First-principles data

vacancy-ordered double perovskite cesium hexachlorostannate(IV) (Fm3̄m), (111) surface, 11.9 Å slab by DFT (PBEsol) → electron affinity χ 4.0 eV
rock-salt TiN (Fm-3m), (001) surface, 8.4 Å film by DFT-LDA → surface energy 1.8 J/m²